{"compound": "hydroxylated (1̄11) surface of monoclinic HfO₂ with 2.3 terminal and 2.3 bridging OH groups per nm²", "system": "surface O atom (bonded to 3 Hf, and to Mo of the adsorbate; 1.1 Å below the adsorbate-free surface's top heavy atom) beside intact adsorbed MoF6, coverage 0.76 per nm²", "method": "r2SCAN on r2SCAN+rVV10 geometries", "remark": "partly dissociated, with a bond stretched by over 18%", "ground-state QTAIM charge of O [e]": -1.18, "Bader charge of O with the core hole (hole charge included) [e]": -0.77}
{"compound": "rutile SnO₂", "space_group": "P4₂/mnm", "system": "Nb substitutional on Sn, charge +1, atom: O with 1 Nb at 1.99 Å and 2 Sn at 2.11 to 2.12 Å, 2.0 Å from the defect", "method": "r2SCAN", "O Bader charge q (ground state) [e]": -1.25, "Bader charge difference Δq of O (defective minus pristine crystal) [e]": 0.04}
{"compound": "low-cristobalite SiO₂ (101) facet terminated by single silanols at 4.9/nm²", "system": "surface O atom (bonded to Si, and to Hf of the adsorbate; 0.3 Å below the adsorbate-free surface's top heavy atom) beside the adsorbed product of the step O-Hf(NEt2)3* → O-Hf(NHEt)(NEt2)2* + CH2=CH2 (earlier: Hf(NEt2)4 binds at O-H and loses NEt2 as HNEt2), coverage 0.61 per nm²", "method": "r2SCAN on r2SCAN+rVV10 geometries", "remark": "the product may have lower forms", "ground-state QTAIM charge of O [e]": -1.49, "Bader charge of O with the core hole (hole charge included) [e]": -0.84}
{"compound": "α-Al₂O₃", "space_group": "R3̄c", "system": "Ge substitutional on Al complexed with a vacancy on the Al sublattice, charge -2, atom: O with 3 Al at 1.76 to 1.84 Å, 2.1 Å from the defect", "method": "r2SCAN", "O Bader charge q (ground state) [e]": -1.65, "Bader charge difference Δq of O (defective minus pristine crystal) [e]": 0.03}
{"compound": "H-terminated Si₀.₅Ge₀.₅(100)-(2×1) (one H per dimer atom)", "system": "O atom (in C5H9O2; bonded to H and C; donating an H bond to O) of reacted acetylacetone (enol) (turned into C5H9O2 (with H from the slab, on Si)), coverage 0.82 per nm²", "method": "r2SCAN on r2SCAN+rVV10 geometries", "remark": "one random arrangement of the alloy; other products may be lower", "ground-state QTAIM charge of O [e]": -1.24, "Bader charge of O with the core hole (hole charge included) [e]": -0.74, "number of electrons gained by the adsorbate on core-hole formation from Bader analysis, which overestimates the charge transfer": 0.12}
{"compound": "β-Ga₂O₃", "space_group": "C2/m", "system": "O self-interstitial, charge 0, on the O site with 3 Ga at 1.84 to 1.94 Å, atom: O with 1 O at 1.45 Å and 2 Ga at 1.86 to 1.92 Å, bonded to the defect's own O", "method": "r2SCAN", "O Bader charge q (ground state) [e]": -0.75, "Bader charge difference Δq of O (defective minus pristine crystal) [e]": 0.55}
{"compound": "p(2×2)-O/Ir(111) (0.25 ML, fcc hollow)", "system": "surface O atom (bonded to H and 2 Ir; donating an H bond to O; 0.4 Å above the adsorbate-free surface's top heavy atom) beside reacted CF3COOH (split into C2F3O2 (on Ir) and H (on O)), coverage 0.98 per nm²", "method": "r2SCAN on r2SCAN+rVV10 geometries", "remark": "other products may be lower", "ground-state QTAIM charge of O [e]": -1.05, "Bader charge of O with the core hole (hole charge included) [e]": -0.78}
{"compound": "clean Mo(110)", "system": "O atom (in ClMoO; bonded to Mo, and to 3 Mo of the surface) of reacted MoOCl4 (split into ClMoO (on Mo) and 3 × Cl (on Mo)), coverage 0.89 per nm²", "method": "r2SCAN on r2SCAN+rVV10 geometries", "remark": "other products may be lower", "ground-state QTAIM charge of O [e]": -1.17, "Bader charge of O with the core hole (hole charge included) [e]": -0.80, "number of electrons gained by the adsorbate on core-hole formation from Bader analysis, which overestimates the charge transfer": 0.75}
{"compound": "InGaZnO4", "space_group": "P2/m", "system": "interstitial Ga, Ga and Zn ordered in rows, charge +1, on the In site with 6 O at 2.15 to 2.21 Å", "method": "r2SCAN", "remark": "metastable, as the same atoms form a lower defect", "net Bader charge of one oxygen atom located 3.1 Å from the centre of the defect [e]": -1.33, "net Bader charge of one oxygen atom located 3.3 Å from the centre of the defect [e]": -1.32, "net Bader charge of one zinc atom located 3.8 Å from the centre of the defect [e]": 1.32, "mean Bader charge per atom for 2 Ga atoms lying 3.8 Å from the defect center [e]": 1.91, "net Bader charge of one zinc atom located 3.9 Å from the centre of the defect [e]": 1.31, "mean Bader charge per atom for 2 Ga atoms lying 3.9 Å from the defect center [e]": 1.91}
{"compound": "HfZrO₄", "space_group": "Pc", "system": "O self-interstitial, polar orthorhombic phase, Hf and Zr in alternate (001) planes, charge 0, on the O site with 2 Zr at 2.04 to 2.16 Å and 1 Hf at 2.13 Å, atom: O with 1 O at 1.46 Å, 2 Hf at 2.09 to 2.74 Å and 2 Zr at 2.17 to 2.84 Å, part of the defect", "method": "r2SCAN", "O Bader charge q (ground state) [e]": -0.70}
{"compound": "4H-SiC", "system": "O substitutional on C complexed with a vacancy on the Si sublattice, 4H polytype, charge -2, on the Si site with 4 C at 1.88 to 1.89 Å and the C site with 4 Si at 1.88 to 1.90 Å, atom: O with 3 Si at 1.83 Å, part of the defect", "method": "r2SCAN", "O Bader charge q (ground state) [e]": -1.67}
{"compound": "bixbyite In₂O₃", "space_group": "Ia3̄", "system": "Ag substitutional on In, charge 0, on the In site with 6 O at 2.13 to 2.23 Å", "method": "r2SCAN", "mean Bader charge per atom for 2 O atoms lying 2.0 Å from the defect center [e]": -1.10, "mean Bader charge per atom for 2 O atoms lying 2.1 Å from the defect center [e]": -1.14, "mean Bader charge per atom for 2 O atoms lying 2.5 Å from the defect center [e]": -1.26, "mean Bader charge per atom for 2 In atoms lying 3.3 Å from the defect center [e]": 1.93, "mean Bader charge per atom for 2 In atoms lying 3.4 Å from the defect center [e]": 1.93, "mean Bader charge per atom for 2 In atoms lying 3.5 Å from the defect center [e]": 1.94}